amorphous In-Zn oxide (In:Zn = 5:1), Zn atom (bonded to 4 O at 1.92 to 1.97 Å), defect-free, quenched sample 2 by HSE06 on r2SCAN geometries (remark: such values missed their lab check; a learned potential made the glass) => ⁶⁷Zn NMR quadrupolar coupling parameter C_Q -17.5 MHz
amorphous InGaZnO4 of low density (5.24 g/cm³), Zn atom (bonded to 4 O at 1.89 to 2.31 Å), defect-free, quenched sample 8 by DFT-r2SCAN (remark: such values missed their lab check; a learned potential made the glass; the sign means little, as η is near 1) => ⁶⁷Zn NMR quadrupolar coupling parameter C_Q 35.2 MHz, η (EFG) 0.91
a-InGaZnO (In:Ga:Zn = 4:2:3), Zn atom (bonded to 4 O at 1.89 to 2.10 Å), melt-quench model no. 3, without defects by HSE06 on r2SCAN geometries (remark: such values missed their lab check; a learned potential made the glass) => ⁶⁷Zn NMR quadrupolar coupling parameter C_Q -26.8 MHz
amorphous Ga-Zn oxide (Ga:Zn = 1:5), Zn atom (bonded to 4 O; 2.68 Å from the defect) at interstitial H (charge +1; as a hydroxyl; nearest metals Zn at 2.3 Å, Zn at 2.4 Å, Zn at 2.5 Å, Zn at 2.7 Å and Zn at 2.7 Å) by LAK on r2SCAN geometries (remark: such values missed their lab check; a learned potential made the glass; includes a lasting rearrangement of the glass) => ⁶⁷Zn NMR quadrupolar coupling parameter C_Q 30.4 MHz
a-InGaZnO (In:Ga:Zn = 1:3:2), Zn atom (bonded to 4 O at 1.93 to 2.05 Å) (the higher in coupling of 2 such), melt-quench model no. 2, without defects by r2SCAN with semicore states (remark: such values missed their lab check; a learned potential made the glass) => ⁶⁷Zn NMR quadrupolar coupling parameter C_Q 25.8 MHz
amorphous In-Ga-Zn oxide (In:Ga:Zn = 2:1:3), Zn atom (bonded to 4 O; 3.90 Å from the defect) at an O vacancy holding one H (charge -1; as H on metal; the missing O was bonded to 2 In, 1 Ga and 1 Zn; nearest metals In at 2.1 Å, Zn at 2.1 Å, Ga at 2.1 Å, In at 2.2 Å and Zn at 3.3 Å) by DFT-r2SCAN (remark: such values missed their lab check; a learned potential made the glass; metals trap two of the electrons, and in HSE06 such forms are almost never as stable as charge +1; includes a lasting rearrangement of the glass) => ⁶⁷Zn NMR quadrupolar coupling parameter C_Q 27.3 MHz, η (EFG) 0.50
amorphous Ga-Zn-O with Ga:Zn = 2:1, Zn atom (bonded to 4 O at 1.92 to 2.10 Å), melt-quench model no. 1, without defects by LAK on r2SCAN geometries (remark: such values missed their lab check; a learned potential made the glass) => ⁶⁷Zn NMR quadrupolar coupling parameter C_Q -25.6 MHz
amorphous In-Zn oxide (In:Zn = 1:3), Zn atom (bonded to 4 O; 3.63 Å from the defect) at interstitial H (charge -1; as H on metal; nearest metals Zn at 1.7 Å, In at 1.9 Å, Zn at 2.6 Å, Zn at 2.8 Å and Zn at 3.2 Å) by DFT-r2SCAN (remark: such values missed their lab check; a learned potential made the glass; usually not the lowest form at this charge) => ⁶⁷Zn NMR quadrupolar coupling parameter C_Q -26.6 MHz, η (EFG) 0.77
a-InGaZnO (In:Ga:Zn = 2:2:1), Zn atom (bonded to 4 O at 1.89 to 2.12 Å), melt-quench model no. 2, without defects by HSE06 on r2SCAN geometries (remark: such values missed their lab check; a learned potential made the glass; the sign means little, as η is near 1) => ⁶⁷Zn NMR quadrupolar coupling parameter C_Q -20.5 MHz
a-InGaZnO (In:Ga:Zn = 2:1:1), Zn atom (bonded to 4 O; 3.66 Å from the defect) at an O vacancy holding two H (charge +2; as one H on metal and a hydroxyl; the missing O was bonded to 2 Ga and 1 Zn; nearest metals Ga at 1.8 Å, Ga at 1.9 Å, Zn at 2.1 Å, Ga at 2.5 Å and Ga at 3.7 Å) by LAK on r2SCAN geometries (remark: such values missed their lab check; a learned potential made the glass) => ⁶⁷Zn NMR quadrupolar coupling parameter C_Q 30.2 MHz
a-InGaZnO (In:Ga:Zn = 5:1:3), Zn atom (bonded to 4 O; 3.59 Å from the defect) at an O vacancy (charge 0; the missing O was bonded to 2 In, 1 Ga and 1 Zn; nearest metals In at 1.6 Å, In at 2.0 Å, Zn at 2.5 Å, Ga at 2.8 Å and Zn at 3.6 Å) by HSE06 on r2SCAN geometries (remark: such values missed their lab check; a learned potential made the glass) => ⁶⁷Zn NMR quadrupolar coupling parameter C_Q 14.0 MHz
amorphous In-Zn-O with In:Zn = 1:1, Zn atom (bonded to 4 O; 2.88 Å from the defect) at interstitial H (charge -1; as a hydroxyl; nearest metals Zn at 2.4 Å, Zn at 2.6 Å, Zn at 2.7 Å, Zn at 2.7 Å and Zn at 2.9 Å) by DFT-r2SCAN (remark: such values missed their lab check; a learned potential made the glass; it may ionize in a larger cell; metals trap two of the electrons, and in HSE06 such forms are almost never as stable as charge +1; includes a lasting rearrangement of the glass) => ⁶⁷Zn NMR quadrupolar coupling parameter C_Q -16.0 MHz, η (EFG) 0.76